First-principles data

crystal & space group & system & theory & remark & result & experiment \\
\hline
Zr2WSi2 & P4/mbm, No. 127 & - & MACE-MPA-0 (machine-learned potential) & - & minimum optical phonon frequency ω_min at the Γ point (imaginary modes negative) 66.08 1/cm & - \\
Dy2Pd3ZnSi4 & P-4m2, No. 115 & - & MACE-MPA-0 (machine-learned potential) & - & minimum optical phonon frequency ω_min at the Γ point (imaginary modes negative) 62.23 1/cm & - \\
Rh2ZnPtBi8 & I4/mmm, No. 139 & - & DFT (PBEsol) & - & minimum optical phonon frequency ω_min at the Γ point (imaginary modes negative) 46.49 1/cm & - \\
TaMn4Al3 & P4/mmm & - & DFT (PBEsol) & - & minimum optical phonon frequency ω_min at the Γ point (imaginary modes negative) 97.36 1/cm & - \\
LiNCO & R3m, No. 160 & - & DFT (PBEsol) & - & minimum optical phonon frequency ω_min at the Γ point (imaginary modes negative) 80.43 1/cm; direction-averaged optical dielectric constant 2.560; mean long-wavelength refractive index 1.600; Δn (n_e − n_o) 0.327 & - \\
Ta7Ru & I4/mmm, No. 139 & - & DFT (PBEsol) & - & minimum optical phonon frequency ω_min at the Γ point (imaginary modes negative) 109.7 1/cm & - \\
Fe5Zn & Cmmm, No. 65 & - & DFT (PBEsol) & - & minimum optical phonon frequency ω_min at the Γ point (imaginary modes negative) 91.62 1/cm & - \\
NiPtCuAl5 & P4mm & - & PET-OMat-S (machine-learned potential) & - & minimum optical phonon frequency ω_min at the Γ point (imaginary modes negative) 55.85 1/cm & - \\
PtPd2Tl & P4/mmm, No. 123 & - & PET-OMat-S (machine-learned potential) & - & minimum optical phonon frequency ω_min at the Γ point (imaginary modes negative) 86.54 1/cm & - \\
Zr3MoC4 & I4/mmm, No. 139 & - & DFT (PBEsol) & - & minimum optical phonon frequency ω_min at the Γ point (imaginary modes negative) 141.6 1/cm & - \\
Sr2CaMgCu4As4 & C2/m, No. 12 & - & PET-OMat-S (machine-learned potential) & - & minimum optical phonon frequency ω_min at the Γ point (imaginary modes negative) 63.69 1/cm & - \\
VIr4Pd3 & I4/mmm, No. 139 & - & PET-OMat-S (machine-learned potential) & - & minimum optical phonon frequency ω_min at the Γ point (imaginary modes negative) 87.47 1/cm & - \\
Ti4Cu3 & I4/mmm, No. 139 & - & EAM (force field) & - & minimum optical phonon frequency ω_min at the Γ point (imaginary modes negative) 97.43 1/cm & - \\
URhGa5 & P4/mmm, No. 123 & [100] axis strained uniaxially by +1.6% & DFT (PBEsol) & - & minimum optical phonon frequency ω_min at the Γ point (imaginary modes negative) 97.95 1/cm & - \\
CoPt2In3 & P-3m1, No. 164 & - & PET-OMat-S (machine-learned potential) & - & minimum optical phonon frequency ω_min at the Γ point (imaginary modes negative) 42.06 1/cm & - \\
Hf2Zr4CoSn2 & Amm2 & - & DFT (PBEsol) & - & minimum optical phonon frequency ω_min at the Γ point (imaginary modes negative) 71.09 1/cm & - \\
MnAu4Mg3 & I4/mmm & - & MACE-MPA-0 (machine-learned potential) & - & minimum optical phonon frequency ω_min at the Γ point (imaginary modes negative) 48.94 1/cm & - \\
Pb3Cd2Se5 & R-3m & - & DFT (PBEsol) & - & minimum optical phonon frequency ω_min at the Γ point (imaginary modes negative) 35.83 1/cm & - \\
Bi2S2Se & R-3m, No. 166 & - & rev-vdW-DF2 & - & minimum optical phonon frequency ω_min at the Γ point (imaginary modes negative) 44.32 1/cm & - \\
C4H11NO2Te & Pmn21, No. 31 & - & SevenNet-0+D3(BJ) (machine-learned potential) & doubtful: it relaxed to a cell whose proportions differ from the given one's by over 8% & minimum optical phonon frequency ω_min at the Γ point (imaginary modes negative) -30.20 1/cm & - \\
BaPbTi2O6 & Amm2, No. 38 & - & DFT (PBEsol) & - & minimum optical phonon frequency ω_min at the Γ point (imaginary modes negative) 35.03 1/cm; direction-averaged optical dielectric constant 6.765; mean long-wavelength refractive index 2.601 & - \\
Ta5WSi8 & Amm2, No. 38 & - & PET-OMAD-S (machine-learned potential) & - & minimum optical phonon frequency ω_min at the Γ point (imaginary modes negative) 95.51 1/cm & - \\
hexagonal lanthanum sesquioxide & P-3m1, No. 164 & [11-20] axis strained uniaxially by +1% & DFT (PBEsol) & - & minimum optical phonon frequency ω_min at the Γ point (imaginary modes negative) 103.7 1/cm; direction-averaged optical dielectric constant 4.875; mean long-wavelength refractive index 2.208 & unstrained La2O3 (P-3m1): electronic permittivity 4 (from refractive index squared), refractive index 2.03 (at 589 nm, only one index listed) \\
Ca3SnO5 & I4/mcm & - & rigid-ion Morse (force field) & - & minimum optical phonon frequency ω_min at the Γ point (imaginary modes negative) -171.4 1/cm & - \\
CClN & I4mm, No. 107 & - & rVV10 & - & minimum optical phonon frequency ω_min at the Γ point (imaginary modes negative) 130.1 1/cm & - \\
Co2O3 & Ia-3 & on the lattice of Mn2O3 & DFT (PBEsol) & - & minimum optical phonon frequency ω_min at the Γ point (imaginary modes negative) 17.90 1/cm & - \\
UFe3B2 & P6/mmm, No. 191 & - & DFT (r2SCAN) & - & minimum optical phonon frequency ω_min at the Γ point (imaginary modes negative) -54.64 1/cm & - \\
LaSc2ZnN & P4/mmm, No. 123 & - & DFT (r2SCAN) & - & minimum optical phonon frequency ω_min at the Γ point (imaginary modes negative) 32.55 1/cm & - \\
WTiS4 & P-6m2, No. 187 & - & GFN1-xTB (tight binding) & doubtful: it relaxed to a cell whose proportions differ from the given one's by over 8% & minimum optical phonon frequency ω_min at the Γ point (imaginary modes negative) 18.91 1/cm & - \\
AlBN2 & P3m1 & +1.5% biaxial strain in the (0001) plane & DFT (PBEsol) & - & minimum optical phonon frequency ω_min at the Γ point (imaginary modes negative) 301.7 1/cm; direction-averaged optical dielectric constant 4.946; mean long-wavelength refractive index 2.224; Δn (n_e − n_o) -0.029 & - \\
CdLi2SiTe4 & I-42m, No. 121 & - & vdW-DF-cx & - & minimum optical phonon frequency ω_min at the Γ point (imaginary modes negative) 20.59 1/cm & - \\
C4H11NO2 & P21/c & at 1.5 GPa & r²SCAN+D3(BJ) & - & minimum optical phonon frequency ω_min at the Γ point (imaginary modes negative) 73.85 1/cm & - \\